Simulation summary

Q: What does r2SCAN give for RbTaN2 (space group Pna21)?
A: The high-frequency dielectric constant ε<sub>∞</sub> (r2SCAN) is 5.27.